1. α-cristobalite SiO2(101) surface with 4.9 single silanol groups per nm², band of the O-H stretch of OH bonded to Hf and Si (one mode per cell) at the reacting site before the step Hf-O-H* + Hf(NMe2)4 → Hf-O-Hf(NMe2)3* + HNMe2 (earlier: HfCl4 binds at O-H and loses Cl as HCl, then H2O replaces the grafted group's Cl with OH, releasing HCl (three times)), 1.6 nm² cell: r²SCAN+rVV10 (remark: not checked against measurements) per-cell infrared absorption intensity for light polarized normal to the surface 15 km/mol